At the DFT-PBEsol level, BaSrTi2O6 (Amm2) shows a V/N of 12.3 Å³/atom. At the MACE-MPA-0 (machine-learned potential) level, Y3ScO6 (R3) shows a V/N of 15.2 Å³/atom. According to PBE+D3(BJ), TaGaF5 (Immm) has a V/N of 20.5 Å³/atom. At the vdW-DF-cx level, SnSi3C4 (P3m1) (+2% biaxial strain in the (0001) plane) shows a V/N of 12.4 Å³/atom. At the DFT-PBE level, TaSi5C5Sn (P3) shows a V/N of 12.4 Å³/atom. At the rev-vdW-DF2 level, VSnSe2S2 (P3m1) shows a V/N of 21.8 Å³/atom. At the MACE-MPA-0 (machine-learned potential) level, RuCo2IrSi8 (Pmmm) shows a V/N of 14.1 Å³/atom. At the r2SCAN+D3(BJ) level, NbMo3S8 (Pmm2) (ε_[001] = +4.5%, uniaxial) shows a V/N of 18.7 Å³/atom.